Q: What does Boltzmann equation in r²SCAN give for orthorhombic perovskite ZnGeO3?
A: The proportion of κL due to wave-like phonon tunnelling at 300 K (Boltzmann equation, r2SCAN) is 10.66 %, the κL anisotropy (max/min) at 300 K from the r²SCAN phonon BTE is 1.06, the minimum principal component of κph(300 K) from the BTE at the r²SCAN level is 6.65 W/m-K, the average frequency-normalised phonon linewidth at 300 K (Boltzmann transport, r2SCAN) is 2.43 %, the average lattice thermal conductivity at 300 K from the Boltzmann transport equation with r2SCAN is 6.86 W/m-K and the r²SCAN κl,avg at T = 300 K and grain size d = 20 nm is 3.5 W/m-K.

Task: estimate the r2SCAN result for Ti6Ga2O (Fm-3m, no. 225).
Answer: E_form -0.95 eV/atom

Task: estimate the anisotropic Eliashberg theory in r²SCAN result for CaZnAlGe2 (P3m1) (spin-orbit: if heavy).
Answer: anisotropic Migdal–Eliashberg critical temperature Tc (r²SCAN, SOC-corrected where applicable) 0.2 K

Task: estimate the r²SCAN, of the electrons alone, at long wavelengths result for KNa2AlF6 (R3, no. 146).
Answer: optical birefringence 0.000 and refractive index 1.373

Task: estimate the r2SCAN result for Ba4SrRh2Pd2Ge4H5F (Imm2).
Answer: E_form -0.97 eV/atom

Q: What does r2SCAN give for SrCrO4 (P21/c)?
A: The net spin moment is 0.00 Bohr magnetons per atom.

Task: estimate the r2SCAN result for the (112) surface of Cs2Li2HfO4 (Cmce).
Answer: surface formation energy 0.43 J/m²

Q: What does r2SCAN give for TlSc4Te7 (P-3m1, no. 164)?
A: The net spin moment is 0.00 Bohr magnetons per atom.

Q: What does r²SCAN with the gap of HSE06, with independent particles give for NaNbSiO5 (Pnma, no. 62)?
A: The 193 nm k value of the film is 1.11 and the refractive index n of the film at 193 nm is 2.32.

Q: What does r2SCAN give for HfMnCo4 (F-43m, no. 216)?
A: The net spin moment is 1.58 Bohr magnetons per atom.

Q: What does HSE06, on the structure from r²SCAN+U give for Na2MgMnF6 (P21/c, no. 14)?
A: The ε_inf is 1.98.

Task: estimate the r²SCAN0 result for Rb2HfO3 (Pnma, no. 62).
Answer: atomic volume 22.9 Å³/atom